transition-state theory on ωB97M-V//r2SCAN+rVV10 gives the reaction [C4H11N]* + HfCl4 → [C4H11N]·HfCl4* at a full inhibitor layer of butylamine (bound by BuNH2 → C4H11N*; 1.7 per nm²) on amorphous Si3N4 with 4.3 NH2 and 4.3 NH per nm² (1.16 nm² cell, gas at 10 Pa) (remark: not checked against measurements; an unconfirmed saddle; its edge-sharing tetrahedra may be unusually reactive; one patch of a glass that a learned potential made; the product can fall back, so it assumes a further step that takes 1 s; the reference layer relaxed to a lower form; the separated products may be too high; the slab has a lower form; with estimated vibrations) a log10 of the net rate per site in s⁻¹ at 150 °C, ignoring competing reactions of -10.0, a log10 of the net rate per site in s⁻¹ at 250 °C, ignoring competing reactions of -8.1 and a log10 of the net rate per site in s⁻¹ at 350 °C, ignoring competing reactions of -6.8. transition-state theory on r2SCAN+rVV10 predicts that the reaction O-H* + Hf(OiPr)4 → O-Hf(OiPr)3* + iPrOH (Hf(OiPr)4 = tetraisopropoxohafnium) on amorphous Al₂O₃ with 7.2 OH per 100 Å² of surface (2.22 nm² slab cell, gas phase at 10 Pa) (remark: this method missed its lab check on sticking probabilities; a higher saddle may lie on the way; an upper limit; includes a surface proton's move; no saddle was found; one patch of a glass that a learned potential made; the slab has a lower form) has a log10 of the net rate per site in s⁻¹ at 150 °C, ignoring competing reactions of 4.1, a log10 of the net rate per site in s⁻¹ at 250 °C, ignoring competing reactions of 4.1, a log10 of the net rate per site in s⁻¹ at 350 °C, ignoring competing reactions of 4.0 and a log10 of the net rate per site in s⁻¹ at 450 °C, ignoring competing reactions of 4.0.